DFT results

At the r²SCAN+rVV10 level, Hg<sub>2</sub>ReO<sub>5</sub> in P-1, No. 2 shows a magnetization M of 0.00 μ_B/atom.

According to DFT (r2SCAN), ErMn<sub>3</sub>Fe<sub>3</sub>Sn<sub>6</sub> in P6mm, No. 183 (remark: 4f moments left out) has a magnetization M of 0.00 μ_B/atom.

According to DFT (r2SCAN), NaIr<sub>2</sub>Ga<sub>2</sub> in P4/nmm, No. 129 has a magnetization M of 0.00 μ_B/atom.

At the DFT (r2SCAN) level, beryllium diboride (BeB<sub>2</sub>) in Cmcm, No. 63 shows a magnetization M of 0.00 μ_B/atom.

According to DFT (r2SCAN), CaHgSi<sub>2</sub>P<sub>4</sub> in I-4, No. 82 has a magnetization M of 0.00 μ_B/atom.

At the DFT (r2SCAN) level, Al<sub>2</sub>V<sub>4</sub>O<sub>9</sub> in P-3c1, No. 165 (remark: the magnetic order is undecided) shows a magnetization M of 0.00 μ_B/atom.

At the r²SCAN+rVV10 level, As<sub>2</sub>Se<sub>2</sub>S in C2/m, No. 12 shows a magnetization M of 0.00 μ_B/atom.

According to r²SCAN+U, CuFeO<sub>3</sub> in R-3, No. 148 has a magnetization M of 0.60 μ_B/atom.

At the r²SCAN+rVV10 level, Sb5Se in Imm2 shows a magnetization M of 0.00 μ_B/atom.

At the DFT (r2SCAN) level, Fe₄TbB in P6/mmm (remark: 4f moments left out) shows a magnetization M of 1.40 μ_B/atom.

According to r²SCAN+rVV10, Sc4SbS3 in P63/mmc has a magnetization M of 0.00 μ_B/atom.

At the DFT (r2SCAN) level, Cs<sub>2</sub>CeO<sub>3</sub> in Cmc2<sub>1</sub>, No. 36 shows a magnetization M of 0.00 μ_B/atom.

According to DFT (r2SCAN), ordered Cd<sub>0.8</sub>Zn<sub>0.2</sub>O in I-4, No. 82 has a magnetization M of 0.00 μ_B/atom.

At the DFT (r2SCAN) level, BaCu<sub>2</sub>Se<sub>2</sub> in I4/mmm, No. 139 shows a magnetization M of 0.00 μ_B/atom.

According to DFT (r2SCAN), Zr<sub>3</sub>O in Cmmm, No. 65 has a magnetization M of 0.00 μ_B/atom.

According to optB86b-vdW, tin sesquioxide (Sn<sub>2</sub>O<sub>3</sub>) in P2<sub>1</sub>/c, No. 14 has a magnetization M of 0.00 μ_B/atom.

At the r²SCAN+rVV10 level, Ca<sub>4</sub>S<sub>3</sub> in R-3m, No. 166 shows a magnetization M of 0.00 μ_B/atom.

At the DFT (r2SCAN) level, PtAlO4 in Cmmm shows a magnetization M of 0.00 μ_B/atom.

According to DFT (r2SCAN), InGa<sub>2</sub>Te<sub>3</sub> in C2/m, No. 12 has a magnetization M of 0.00 μ_B/atom.

At the DFT (r2SCAN) level, LaScTeO6 in P312 shows a magnetization M of 0.00 μ_B/atom.

At the DFT (r2SCAN) level, LiCa<sub>3</sub>Si<sub>2</sub>N<sub>5</sub> in C2/c, No. 15 shows a magnetization M of 0.00 μ_B/atom.

At the DFT (r2SCAN) level, ScZr4Se8 in R-3m shows a magnetization M of 0.00 μ_B/atom.

At the r²SCAN+rVV10 level, RuTeSe in P213 shows a magnetization M of 0.00 μ_B/atom.

According to DFT (r2SCAN), Na<sub>4</sub>Zn<sub>3</sub>S<sub>5</sub> in C2, No. 5 has a magnetization M of 0.00 μ_B/atom.